Computed values

| Compound | Space group | Method | Largest lasting moment of a d shell in the paramagnet [μB] | Largest instantaneous moment of a d shell [μB] |
|---|---|---|---|---|
| Ba<sub>3</sub>Sc<sub>2</sub>Cr<sub>2</sub>As<sub>2</sub>O<sub>5</sub> | I4/mmm, tetragonal | PBEsol+DMFT | 3.545 | 3.805 |